orthorhombic VRh [#65] | r²SCAN (remark: doubtful: the cell may not be fully relaxed) | shortest bond length from V to its first coordination sphere 2.331 Å
V2Al3 [C2/m] | r²SCAN | shortest bond length from V to its first coordination sphere 2.517 Å | maximum first-shell V–neighbour separation r_max 2.724 Å
monoclinic VPtGe [#11] | r²SCAN | shortest bond length from V to its first coordination sphere 2.602 Å | maximum first-shell V–neighbour separation r_max 2.983 Å